DFT results

Crystal	System	Functional	Remark	Result
TiN(111) with a complete layer of O on the next layer's N sites and H on every third O, carrying the product of O-H* + MoO2Br2 → O-MoO2Br* + HBr	reaction MoO2Br* + H2 → MoHOBr(OH)*, supercell area of 0.93 nm²	r²SCAN+rVV10	not checked against measurements; other bonds change too; the reference surface relaxed to a lower form	ΔEr for forming the adsorbed products from the non-interacting reactants 0.16 eV
methylated amorphous SiO2 (a model of SiOCH), with 2.8 Si-CH3 and 1.4 OH per nm²	reaction Ru(tmm)(CO)3 → Ru(tmm)(CO)2* + CO (Ru(tmm)(CO)3 = tricarbonyl(trimethylenemethane)ruthenium) at a full inhibitor layer of 1,3-diisopropylimidazol-2-ylidene (bound by IiPr + H* → C9H17N2*; 0.7 per nm²), 1.45 nm² cell, gas at 10 Pa	transition-state theory on rev-vdW-DF2//r²SCAN+rVV10	not checked against measurements; from a constrained structure, not a true saddle; one patch of a glass that a learned potential made; the slab may have a lower form; with estimated vibrations	log10 of the net turnover frequency in s⁻¹ at 150 °C, neglecting competing reactions -26.8; log10 of the net turnover frequency in s⁻¹ at 250 °C, neglecting competing reactions -21.8; log10 of the net turnover frequency in s⁻¹ at 350 °C, neglecting competing reactions -18.3
pristine W(110)	reaction [C6H5N]H* + Ru(EtCp)2 → [C6H5N]Ru(EtCp)* + EtCpH (Ru(EtCp)2 = bis(ethylcyclopentadienyl)ruthenium) at a full inhibitor layer of aniline (bound by aniline → C6H6N* + ½ H2; 2.7 per nm²), 1.48 nm² supercell, gas pressure 10 Pa	transition-state theory on r²SCAN+rVV10	not checked against measurements; an upper limit; assumes that the by-product leaves freely; the final products' energy is unknown; with estimated vibrations	log10 of the net turnover frequency in s⁻¹ at 150 °C, neglecting competing reactions -29.2; log10 of the net turnover frequency in s⁻¹ at 250 °C, neglecting competing reactions -24.0; log10 of the net turnover frequency in s⁻¹ at 350 °C, neglecting competing reactions -20.4
amorphous HfO2 with 6.7 OH per nm²	reaction O-H* + InMe3 → O-InMe2* + CH4 (InMe3 = trimethylindium) at a full inhibitor layer of butanethiol (bound by BuSH + OH* → C4H9S* + H2O; 3.3 per nm²), less one molecule per cell,, 1.19 nm² cell, gas at 10 Pa	transition-state theory on rev-vdW-DF2//r²SCAN+rVV10	not checked against measurements; one patch of a glass that a learned potential made; with estimated vibrations	Arrhenius activation energy at 250 °C, relative to the adsorbed state 0.68 eV; log k (base 10, k in s⁻¹) for the surface reaction from the adsorbed state at 250 °C 6.6; log10 of the backward rate constant (s⁻¹) at 250 °C -3.2; Arrhenius activation energy for desorption of the gaseous product at 250 °C 0.04 eV; log10 of the first-order rate constant for desorption of the gaseous product in s⁻¹ at 250 °C 12.5; log10 of the reactive uptake coefficient at 250 °C -4.1
pristine Cu(111)	reaction SiH3(NSi2H6) → SiH3* + NSi2H6* at a full inhibitor layer of butanethiol (bound by BuSH → C4H9S* + ½ H2; 6.1 per nm²), less one molecule per cell,, 1.48 nm² supercell, gas pressure 10 Pa	transition-state theory on optB88-vdW//r²SCAN+rVV10	not checked against measurements; from a constrained structure, not a true saddle; includes a rearrangement of the surface; other bonds change too; the inhibitors move aside, over an unknown barrier; the product can fall back, so it assumes a further step that takes 1 s; with estimated vibrations	log10 of the net turnover frequency in s⁻¹ at 150 °C, neglecting competing reactions -32.2; log10 of the net turnover frequency in s⁻¹ at 250 °C, neglecting competing reactions -29.0; log10 of the net turnover frequency in s⁻¹ at 350 °C, neglecting competing reactions -26.7
pristine Ru(0001)	reaction Hf(NMe2)4 → Hf(NMe2)3* + NMe2* (Hf(NMe2)4 = tetrakis(dimethylamido)hafnium) at a full inhibitor layer of pentanenitrile (bound by BuCN → C5H8N* + ½ H2; 2.5 per nm²), supercell area of 1.57 nm²	r²SCAN+rVV10	an unconfirmed saddle; the inhibitors move aside, over an unknown barrier	transition-state Bader charge of the reacting Hf atom 2.36 e; transition-state Bader charge of the reacting N atom -1.17 e